Calculated properties

a Ge dangling bond (backed by two Si and one Ge) near the interface of SiO2 on relaxed Si0.5Ge0.5(001), 1.4 Å into the Si0.5Ge0.5 from interface 1, total charge 0, reaction: Ge• + H2O → Ge-OH + H by r2SCAN (remark: one path at one site in one model; the released atom ends up bonded, not free; more than one step, with one saddle converged; only H's modes are counted; not checked against measurements) -> ΔE<sub>ZPE</sub>‡ (forward, H) -0.229 eV, ΔZPE of the forward barrier for D -0.162 eV, zero-point correction to the reverse barrier with hydrogen -0.103 eV, zero-point energy correction to the reverse barrier for deuterium -0.073 eV, ZPE correction to the reaction energy (H) -0.125 eV, reaction-energy shift from zero-point motion for ²H -0.089 eV
thermal ABC-type ALD of IrAl (A = IrF<sub>6</sub>, B = Al(CH<sub>3</sub>)<sub>3</sub>, C = H<sub>2</sub>) on Al/Ir-terminated IrAl(110), doses: 10 Pa for 2 s then 100 Pa for 10 s then 100 Pa for 10 s, with 5 s purges by a mean-field microkinetic model on rev-vdW-DF2 (worse than guessing on published processes) (remark: this model missed its lab check; some by-products' volatility is assumed; saturation is unsure, as dense layers rebuild the surface; no growth of IrAl, with solid AlF3 favoured; that may be false, as this functional puts deposition too far uphill) -> net Al deposition per ALD cycle at 200 °C 0.00 atoms/nm²